DFT results

r²SCAN+rVV10 predicts that C14H14CdCl2N2O (space group P-1) has an electron density of states mass of 8.2 m_e, an effective density of conduction states at 300 K of 5.9e+20 per cm³, a distance to the next conduction band of 0.11 eV, a hole mass of 3.3 m_e, a hole density of states mass of 4.4 m_e and an effective density of valence states at 300 K of 2.3e+20 per cm³.
r²SCAN gives Ca2B2O5 (space group P21/c) an electron density of states mass of 0.54 m_e, an effective density of conduction states at 300 K of 9.8e+18 per cm³, a distance to the next conduction band of 0.40 eV, a hole mass of 3.6 m_e, a hole density of states mass of 6.2 m_e and an effective density of valence states at 300 K of 3.9e+20 per cm³.
r²SCAN gives the lanthanum tin oxide La2SnO5 (space group Pnma) an electron density of states mass of 0.49 m_e, an effective density of conduction states at 300 K of 8.6e+18 per cm³, a distance to the next conduction band of 0.32 eV, a hole mass of 5.6 m_e, a hole density of states mass of 11 m_e and an effective density of valence states at 300 K of 9.5e+20 per cm³.
r²SCAN+rVV10 gives Cs2Ag2Ni(SCN)6·2H2O (space group P21/c) an electron density of states mass of 8.9 m_e, an effective density of conduction states at 300 K of 6.6e+20 per cm³, a distance to the next conduction band of its spin of 0.00 eV, a distance to the conduction bottom of the other spin of 1.07 eV, a hole mass of 2.5 m_e and a hole density of states mass of 2.6 m_e.
r²SCAN+U predicts that the cesium sodium vanadium fluoride Cs3Na2VF9 (space group C2/m) has an electron density of states mass of 21 m_e, an effective density of conduction states at 300 K of 2.4e+21 per cm³, a distance to the next conduction band of its spin of 0.00 eV, a distance to the conduction bottom of the other spin of 0.72 eV, a hole density of states mass of 16 m_e and an effective density of valence states at 300 K of 1.6e+21 per cm³.
r²SCAN+U gives MnVF6 (space group P-1) an electron density of states mass of 13 m_e, an effective density of conduction states at 300 K of 1.2e+21 per cm³, a distance to the next conduction band of its spin of 0.02 eV, a hole mass of 5.6 m_e, a hole density of states mass of 8.3 m_e and an effective density of valence states at 300 K of 6e+20 per cm³.
r²SCAN+U gives BaCo2(PO4)2 (space group P-3) an electron density of states mass of 7.6 m_e, an effective density of conduction states at 300 K of 5.2e+20 per cm³, a distance to the next conduction band of its spin of 0.26 eV, a hole mass of 25 m_e, a hole density of states mass of 26 m_e and an effective density of valence states at 300 K of 3.3e+21 per cm³.
r²SCAN+U+rVV10 gives the indium aluminum vanadium chloride InAlVCl6 (space group P-31c) an electron density of states mass of 2.7 m_e, an effective density of conduction states at 300 K of 1.1e+20 per cm³, a distance to the next conduction band of its spin of 0.00 eV, a hole mass of 16 m_e, a hole density of states mass of 11 m_e and an effective density of valence states at 300 K of 9.7e+20 per cm³.
r²SCAN gives SrSnTeO6 (space group P312) an electron density of states mass of 0.45 m_e, an effective density of conduction states at 300 K of 7.5e+18 per cm³, a distance to the next conduction band of 3.02 eV, a hole mass of 6.6 m_e, a hole density of states mass of 10 m_e and an effective density of valence states at 300 K of 7.9e+20 per cm³.
r²SCAN+rVV10 gives gamma-CaCl2·4H2O an electron density of states mass of 0.47 m_e, an effective density of conduction states at 300 K of 8.2e+18 per cm³, a distance to the next conduction band of 1.87 eV, a hole mass of 4.6 m_e, a hole density of states mass of 7.3 m_e and an effective density of valence states at 300 K of 4.9e+20 per cm³.
r²SCAN gives DyTmAg2Se4 (space group Cmm2) an electron density of states mass of 0.47 m_e, an effective density of conduction states at 300 K of 8.2e+18 per cm³, a distance to the next conduction band of 0.21 eV, a hole mass of 0.58 m_e, a hole density of states mass of 0.56 m_e and an effective density of valence states at 300 K of 1e+19 per cm³.
r²SCAN+U predicts that Fe3O2(BO3) ludwigite (space group Pbam) has an electron density of states mass of 17 m_e, an effective density of conduction states at 300 K of 1.7e+21 per cm³, a distance to the next conduction band of its spin of 0.00 eV, a hole mass of 34 m_e, a hole density of states mass of 18 m_e and an effective density of valence states at 300 K of 2e+21 per cm³.
r²SCAN+rVV10 predicts that Rb2ZnTe2 (space group Ibam) has an electron density of states mass of 1.6 m_e, an effective density of conduction states at 300 K of 5.3e+19 per cm³, a distance to the next conduction band of 0.49 eV, a hole mass of 2.1 m_e, a hole density of states mass of 4.1 m_e and an effective density of valence states at 300 K of 2.1e+20 per cm³.
r²SCAN+rVV10 predicts that the silver indium gallium selenide Ag3InGa8Se14 (space group Cm) has an electron density of states mass of 0.59 m_e, an effective density of conduction states at 300 K of 1.1e+19 per cm³, a distance to the next conduction band of 0.42 eV, a hole mass of 1.2 m_e, a hole density of states mass of 4.3 m_e and an effective density of valence states at 300 K of 2.3e+20 per cm³.
r²SCAN predicts that CdZn4S5 (space group P3m1) has an electron density of states mass of 0.25 m_e, an effective density of conduction states at 300 K of 3.2e+18 per cm³, a distance to the next conduction band of 0.42 eV, a hole mass of 1.4 m_e, a hole density of states mass of 1.8 m_e and an effective density of valence states at 300 K of 6.1e+19 per cm³.
r²SCAN+rVV10 predicts that Cs2SBr6 (space group Fm-3m) has an electron density of states mass of 1.0 m_e, an effective density of conduction states at 300 K of 2.6e+19 per cm³, a distance to the next conduction band of 1.07 eV, a hole mass of 1.7 m_e, a hole density of states mass of 6.2 m_e and an effective density of valence states at 300 K of 3.8e+20 per cm³.
r²SCAN gives the sodium gold arsenide Na5AuAs2 (space group R-3m) an electron density of states mass of 1.7 m_e, an effective density of conduction states at 300 K of 5.4e+19 per cm³, a distance to the next conduction band of 1.60 eV, a hole mass of 0.91 m_e, a hole density of states mass of 2.7 m_e and an effective density of valence states at 300 K of 1.1e+20 per cm³.
r²SCAN+rVV10 predicts that C7H8N2O3S (space group P-1) has an electron density of states mass of 10 m_e, an effective density of conduction states at 300 K of 8.5e+20 per cm³, a distance to the next conduction band of 0.11 eV, a hole mass of 29 m_e, a hole density of states mass of 16 m_e and an effective density of valence states at 300 K of 1.6e+21 per cm³.
r²SCAN+rVV10 gives CsRuH2Cl8 (space group C2/m) an electron density of states mass of 8.2 m_e, an effective density of conduction states at 300 K of 5.9e+20 per cm³, a distance to the next conduction band of its spin of 0.05 eV, a hole mass of 4.8 m_e, a hole density of states mass of 8.1 m_e and an effective density of valence states at 300 K of 5.8e+20 per cm³.
r²SCAN+U predicts that Co2CrTi3(PO4)6 (space group R3) has an electron density of states mass of 8.3 m_e, an effective density of conduction states at 300 K of 5.9e+20 per cm³, a distance to the next conduction band of its spin of 0.14 eV, a distance to the conduction bottom of the other spin of 0.19 eV, a hole density of states mass of 12 m_e and an effective density of valence states at 300 K of 1.1e+21 per cm³.
r²SCAN gives KCuPO4 (space group Cmce) an electron density of states mass of 17 m_e, an effective density of conduction states at 300 K of 1.7e+21 per cm³, a distance to the next conduction band of its spin of 0.00 eV, a hole mass of 6.5 m_e, a hole density of states mass of 7.7 m_e and an effective density of valence states at 300 K of 5.3e+20 per cm³.
r²SCAN gives half-Heusler HfPdSn an electron density of states mass of 1.5 m_e, an effective density of conduction states at 300 K of 4.4e+19 per cm³, a distance to the next conduction band of 1.15 eV, a hole mass of 0.63 m_e, a hole density of states mass of 2.3 m_e and an effective density of valence states at 300 K of 9e+19 per cm³.
r²SCAN+rVV10 predicts that HgCl2·H2O (space group Cmc21) has an electron density of states mass of 0.48 m_e, an effective density of conduction states at 300 K of 8.5e+18 per cm³, a distance to the next conduction band of 1.25 eV, a hole mass of 2.4 m_e, a hole density of states mass of 3.9 m_e and an effective density of valence states at 300 K of 1.9e+20 per cm³.
r²SCAN gives RbRh(SeO4)2 (space group R-3) an electron density of states mass of 12 m_e, an effective density of conduction states at 300 K of 1.1e+21 per cm³, a distance to the next conduction band of 0.06 eV, a hole mass of 25 m_e, a hole density of states mass of 30 m_e and an effective density of valence states at 300 K of 4.1e+21 per cm³.